formula, space group, system, theory, remark, smallest-magnitude principal value of the ¹⁷⁷Hf hyperfine tensor [MHz], ¹⁷⁷Hf HFC principal value Aii (second largest in magnitude) [MHz], largest-magnitude principal value of the ¹⁷⁷Hf hyperfine tensor [MHz]
ferroelectric orthorhombic hafnium(IV) oxide, -, "Hf-site vacancy (VHf), charge -1, spin 1/2, about C1 symmetry, nucleus: Hf with 7 O at 2.08 to 2.29 Å, 2.97 Å from the atom with the most spin", DFT-HSE06, the state is in doubt; the electron may be partly the host's own; the isotropic part lacks core polarization, 22.3, 22.6, 33.9
hafnium zirconate, "Pc, no. 7", "Ga on the Hf site (GaHf), polar orthorhombic phase, Hf and Zr in alternate (001) planes, charge -2, spin 1/2, about C1 symmetry, nucleus: Hf with 7 O at 2.01 to 2.28 Å, 3.57 Å from the atom with the most spin", DFT-HSE06, this charge is never the stable one; the isotropic part lacks core polarization, 1.24, 2.09, 3.72
hafnon (hafnium(IV) silicate), -, "oxygen–silicon divacancy (VO–VSi), charge -1, spin 1/2, about C1 symmetry, nucleus: Hf with 8 O at 1.99 to 2.41 Å, 2.13 Å from the atom with the most spin", DFT-HSE06, this charge is never the stable one; the isotropic part lacks core polarization, -0.90, -1.72, 3.21